DFT results

Crystal, Space group, Case, Theory, Remark, Result
polar o-Hf0.5Zr0.5O2 co-doped on the cation sublattice with Sr (3.12%) and W (3.12%), -, "0 GPa, one Hf15Zr15SrWO64 quasirandom supercell, lowest of the unconstrained ferroelectric switching paths found, 32 formula units", HSE06 on r2SCAN+rVV10 geometries, not checked against measurements; its saddle is one of uniform reversal, ferroelectric switching barrier 30.1 meV per formula unit
cubic yttrium sesquioxide, -, "H–H complex (H_i–H_i), charge 0, C1 symmetry, atom: the defect's H nearest to Y, with 4 Y and 6 O as neighbours", DFT (r2SCAN), the structure may be metastable in r2SCAN, "ωE (stiffest axis, all other atoms clamped) 1224 cm-1; middle principal Einstein frequency of the atom with the rest of the lattice held fixed 1129 cm-1; single-atom vibrational frequency in the softest direction with all other atoms frozen 938 cm-1"
α-cristobalite SiO2(101) with 4.9 single silanols per nm², -, "band of the Si-O stretch of O bonded to Hf and Si (mixed with the Hf-O stretch of O bonded to Hf and Si; one mode per cell) at the reacting site before the step O-HfBr3* + H → O-HfBr2* + HBr (earlier: HfBr4 binds at O-H and loses Br as HBr), 1.6 nm² cell", rev-vdW-DF2, such values missed their lab check in r2SCAN+rVV10, harmonic normal-mode frequency 993 cm-1
wurtzite gallium mononitride, P63mc, "Al–Li complex (Al_Ga–Li_Ga), M_tot = 3 μ_B at q = +1, M_tot = 2 μ_B at q = 0", DD-r2SCAN, the same atoms are lower as another defect; the spin is unsure; from an extrapolated curve; such values missed their lab check, "energy released on relaxing charge state +1 from the equilibrium geometry of charge state 0 to its own 0.61 eV; Huang–Rhys factor in charge state +1, starting from the geometry of charge state 0 15"
clean Ge(001)-(2×1) surface, -, "reaction Si4H10(g) → Si2H5* + Si2H5* (dissociative adsorption; the two halves go to facing atoms of two dimer rows) at whichever two nearby dimer atoms give the lowest path (bare Ge and bare Ge), surface cell area 2.56 nm²", transition-state theory on r2SCAN+rVV10, this method missed its lab check on barriers; a lower path may exist, common logarithm of the rate constant in s⁻¹ for the adsorbed reactant to cross the barrier at 300 °C 5.1; common logarithm of the rate constant in s⁻¹ for the adsorbed reactant to cross the barrier at 400 °C 6.3; common logarithm of the rate constant in s⁻¹ for the adsorbed reactant to cross the barrier at 500 °C 7.1
amorphous In-Ga oxide (In:Ga = 3:1), -, "O atom (bonded to 4 In; 2.58 Å from the defect) at an O vacancy holding one H (charge +1; as H on metal; the missing O was bonded to 3 In and 1 Ga; nearest metals In at 2.0 Å, In at 2.1 Å, Ga at 2.1 Å, In at 2.7 Å and Ga at 3.7 Å)", DFT (r2SCAN), such values missed their lab check; a learned potential made the glass, ¹⁷O QCC (C_Q) 2.22 MHz; quadrupole asymmetry parameter η 0.46
HfSiO4, I41/amd, "Y on Hf's site next to Y on Hf's site, in its lowest form at each charge", hybrid DFT (HSE06), the supercell may bias an open shell's anisotropy; not checked against measurements, "rate of change of the formation energy with equibiaxial tensile strain in (001), charge -1, Fermi level at the top of the valence band -366 meV/%; minimum ∂E_form/∂ε over orientations, uniaxial tension along [100] with lateral relaxation, charge state -1, Fermi level at Ev -191 meV/%; formation energy change per unit tensile strain under [100] uniaxial stress, highest value over orientations, q = -1, EF at the valence band maximum -158 meV/%"
reaction H2* → 2 H* on Al/Sc-terminated Al3Sc(111) precovered with 8.6 CH3 per nm², -, 1.16 nm² surface supercell, rev-vdW-DF2, this method missed its lab check on clean surfaces' barriers; it binds differently on the clean surface, "ETS(covered) − ETS(clean), both relative to the gas phase 0.36 eV"
non-crystalline In–Ga–Zn oxide with [In]:[Ga]:[Zn] = 1:3:2, -, "O atom (bonded to 2 Ga and 1 Zn; 2.99 Å from the defect) at interstitial H (charge +1; as a hydroxyl; nearest metals Zn at 2.4 Å, In at 2.5 Å, Zn at 2.6 Å, Ga at 2.8 Å and Zn at 3.5 Å)", LAK on r2SCAN geometries, such values missed their lab check; a learned potential made the glass, ¹⁷O QCC (C_Q) 5.28 MHz
amorphous In-Ga-O with In:Ga = 1:1, -, "O atom (bonded to 3 Ga; 2.48 Å from the defect) at an O vacancy holding two H (charge +2; as one H on metal and a hydroxyl; the missing O was bonded to 2 In and 2 Ga; nearest metals Ga at 2.0 Å, In at 2.3 Å, Ga at 2.3 Å, In at 3.0 Å and In at 3.3 Å)", LAK on r2SCAN geometries, such values missed their lab check; a learned potential made the glass, ¹⁷O QCC (C_Q) 5.46 MHz
ferroelectric Pca2_1 ZrO2(111) film sandwiched between Ru(0001) electrodes under short-circuit conditions, -, "6 cation planes thick, hcp Ru strained to fit the film, abrupt single-domain model, polarization counted from cubic fluorite, with 1/2 O removed for each outermost cation at its top interface, polarized toward the top interface", LDA on r2SCAN+rVV10 geometries, not checked against measurements; includes any change in the interface's reconstruction, "ΔE vs. stoichiometric interface (ref. O2, 0 K, no correction) 3.91 eV per O removed"
reaction Ni(EtCp)2* → Ni(cyclo[C(CHCH3)CHCHCHCH])(EtCp)* + H* on Al/Ni-terminated NiAl(110) precovered with 4.9 C2H5 per nm², -, 1.64 nm² surface supercell, harmonic transition-state theory on RPBE//rev-vdW-DF2, "may be too fast, as any rise to the separated fragments isn't counted", "log10 of the reactive sticking probability at 300 °C, assuming no blocking by the layer -22.0"
aqueous [Hf(C4H2O4)(OH)2(H2O)5], -, "dodecahedral, singlet, ligand bound by 1 carboxyl O; ligand, in any protonation state: maleate", B3LYP-D4/C-PCM with no outer waters, -, Hf–O coordination distance for the bound carboxyl group 2.150 Å; minimum hafnium–oxygen bond length to an OH ligand 2.030 Å; greatest hafnium–oxygen distance to coordinated OH⁻ 2.039 Å; r_min(Hf–O_water) 2.308 Å; longest Hf–O(aqua) distance 2.425 Å
monoclinic (P21/c) Hf0.5Zr0.5O2 with Mg on 6.25% of the cation sites and compensating vacancies on 3.12% of the O sites, -, "clamped to the polar phase's (111) plane at -2% biaxial strain, in its own lowest orientation, one quasi-random Hf15Zr15Mg2O62 cell", DFT (r2SCAN), not checked against measurements; the monoclinic phase is strongly distorted, minimum pseudocubic lattice parameter 5.066 Å; intermediate edge length of the pseudocubic cell 5.151 Å; longest edge of the pseudocubic cell 5.321 Å
MgZnO2 (Pmc21) with Sb on 6.25% of the Mg sites (1.3×10²¹ cm⁻³), -, "ordered alloy, periodic array of neutral dopants, at the undoped r2SCAN lattice, site symmetry m, no spin-orbit coupling", LAK on r2SCAN geometries, "not checked against measurements; another form is close in energy, and other methods may prefer it; the Fermi level is uncertain", penetration of the Fermi level into the conduction band 0.697 eV
"O atom replacing the N of an N dangling bond backed by two Si, near the Si3N4 interface on polar GaN faces", -, "a-Si3N4/GaN(000-1) N-face, interface 2, 2.5 Å into the a-Si3N4", TASK, one site in one model; one charge is only metastable; the glass itself may hold the carrier; its depth differs with its charge; the same calculation in HSE06 missed its lab check, (+1/0) charge transition level above the VBM of GaN 0.36 eV
"reconstructed, initially unterminated m-HfO2(001) with 2 Br substituting for each O (0.9 per nm²)", -, "recoil ejection of HfBr from the surface, single trajectory, E_recoil = 20.49 eV, HfBr with its bridging ligands kicked collectively along the outward normal, 5 Hf–O + 2 Br–Hf bonds to the surface, Hf depth 1.92 Å below the top atom, cell area 1.06 nm², 0 K, leaving fragment = kicked atoms + ligands still attached − any lost", r2SCAN molecular dynamics, -, "E_kin,n of the outgoing fragment at 115.91 fs 6.18 eV; E_kin,n of the outgoing fragment at 140.32 fs 5.08 eV; E_kin,n of the outgoing fragment at 167.04 fs 4.07 eV; E_kin,n of the outgoing fragment at 197.45 fs 2.83 eV; E_kin,n of the outgoing fragment at 236.13 fs 1.80 eV; E_kin,n of the outgoing fragment at 278.13 fs 1.49 eV"
gas-phase dissociation Co(EtCp)F⁻ → CoF + EtCp⁻, -, -, ωB97M-V//ωB97X-D3(BJ), not checked against measurements; a ground state's spin is unsure; spin-contaminated, dissociation energy at 0 K 3.00 eV
wurtzite Al0.67Sc0.33N(0001) capacitor with short-circuited W(110) electrodes, -, "10 cation planes thick, ordered alloy with zigzag chains of the rarer cation, bcc W strained to fit the film, abrupt single-domain model, at the interface that the polarization points away from", r2SCAN+rVV10, not checked against measurements, areal density of contacts between scandium in the film and tungsten in the electrode 15.7 per nm²; min. contact length (film Sc to electrode W) 2.70 Å; average Sc(film)–W(electrode) contact distance 3.31 Å
3C-carborundum, -, "B–B complex (B_Si–B_Si), 3C polytype, charge -1, spin 1/2, about Cs symmetry, nucleus: Si with 4 C at 1.88 to 1.90 Å, 4.92 Å from the atom with the most spin, mean of 2 alike", r2SCAN on HSE06 geometries, -, Voronoi spin population of the atom 0.010 electrons
ferroelectric Pca2_1 HfO2(111) film sandwiched between Ru(0001) electrodes under short-circuit conditions, -, "6 cation planes thick, hcp Ru strained to fit the film, abrupt single-domain model, polarization counted from cubic fluorite, with 1/2 O removed and 1/2 N added for each outermost cation at its top interface, polarized away from the top interface", RPBE on r2SCAN+rVV10 geometries, not checked against measurements, out-of-plane electric field in the film (negative when opposite to the polarization) 1.9 MV/cm
SiH3CH3 adsorbed on silicon-terminated IrSi(011) (lattice axes b < a < c) with a precoverage of 7.6 Si per nm², -, 1.57 nm² surface supercell, RPBE//rev-vdW-DF2, the same calculation in rev-vdW-DF2 missed its lab check on clean surfaces; it may split as it lands, adsorption energy difference from the bare surface (positive if weaker) 0.06 eV
"solid Er(C11H20N2)(C11H19N2)3 (C11H20N2 has SMILES CC(C)(C)c1cc(C(C)(C)C)[nH]n1, C11H19N2 has SMILES CC(C)(C)c1cc(C(C)(C)C)[n-]n1)", -, "molecular crystal, space group P21/c, 4 formula units per primitive cell", rev-vdW-DF2, this method missed its lab check on differences between like compounds; this functional's sublimation energies depend on the pseudopotentials, static-lattice sublimation energy 191.5 kJ mol⁻¹; sublimation enthalpy at 298 K from the static energy with a −2RT correction 186.5 kJ mol⁻¹; rigid-molecule static sublimation energy (in-crystal molecular geometry) 205.0 kJ mol⁻¹; single-molecule energy change on optimisation in vacuo from the solid-state geometry -13.5 kJ mol⁻¹
cubic elemental iron, Im-3m, "under uniaxial tension along [110], all other stress components relaxed", DFT-PBEsol, past the first instability in PBEsol, ρv² of the slowest elastic wave at 15% elongation -1.5 GPa; ρv² of the slowest elastic wave at 17.5% elongation -3.3 GPa; ρv² of the slowest elastic wave at 27.5% elongation -22.1 GPa